Crystal  Space group  Case  Method  Work function [eV]  experiment
Pt2CuB  Cmcm, orthorhombic  (110) facet  r2SCAN  4.78  -
NiRhAl2  Fm-3m, cubic  (110) facet, spin-unpolarized  r2SCAN+rVV10  4.95  -
Th2InSb  Fm-3m, cubic  (110) facet  r2SCAN+rVV10  3.80  -
Ba6AgS5  P-3m1, trigonal  (01-14) facet  PBEsol  2.18  -
Na3Li4SrAg2Mg2Te8  C2/m, monoclinic  (401) facet  r2SCAN  4.97  -
YHfRe3Os  P6_3mc, hexagonal  (21-30) facet  r2SCAN  3.76  -
Ga2Al2C  R-3m, rhombohedral  (01-15) facet  r2SCAN  3.94  -
NbNiB  Cmcm, orthorhombic  (131) facet, spin-unpolarized  r2SCAN  4.00  -
BaLa2O2N  P-3m1, trigonal  (01-13) facet  r2SCAN+rVV10  2.41  -
AcRhSi3  C2/m, monoclinic  (001) facet  r2SCAN  2.66  -
PtAg3  I4/mmm, tetragonal  (101) facet  r2SCAN  4.29  -
LaIr2Ga2  P4/nmm, tetragonal  (101) facet  r2SCAN  3.29  -
TiCoGa4Al  P4/mmm  (113) surface, no spin  r2SCAN+rVV10  4.50  -
YCo2Si2  I4/mmm  (105) surface, no spin  r2SCAN  3.88  -
Zr5W3Re4Si6  Amm2  (110) surface  r2SCAN  3.61  -
ScNi3  P4_12_12, tetragonal  (100) facet  r2SCAN  4.08  -
Ru2AlSi  P4/mmm, tetragonal  (103) facet  r2SCAN  4.48  -
VFeRuAl  P4/nmm, tetragonal  (104) facet  r2SCAN  4.71  -
MnP-type NiSi  Pnma  (111) surface, no spin  r2SCAN  4.73  NiSi (Pnma): work function = 4.82 eV
Ni2B  Cmce, orthorhombic  (210) facet, spin-unpolarized  r2SCAN  4.97  -
Hf5GaGe3  P6_3/mcm, hexagonal  (10-11) facet  r2SCAN  3.89  -
SmPt3Ge  P4/nmm, tetragonal  (201) facet  r2SCAN  4.39  -
ZrSi2-type TiGe2  -  (021) facet  PBEsol  4.60  -
CoPt  Cmcm, orthorhombic  (021) facet  r2SCAN  4.55  -
Sc2Ir3Al9  Cmcm, orthorhombic  (310) facet  r2SCAN  3.72  -
Sc8C2N3  C2/m, monoclinic  (221) facet  r2SCAN  2.83  -
Ni2In2Ge  P-3m1  (0001) surface, no spin  r2SCAN  4.55  -
ordered Ta0.5Nb0.5  P4_2/mmc, tetragonal  (112) facet  r2SCAN  4.08  -
beta-V2N  P-31m  (11-21) surface  r2SCAN  4.33  -
BaThSbS  P4/nmm, tetragonal  (001) facet  r2SCAN+rVV10  1.19  -
antiperovskite La3PbC  -  (211) facet  r2SCAN+rVV10  2.59  -
GaHf6N3  P2_1/m, monoclinic  (100) facet  r2SCAN  3.87  -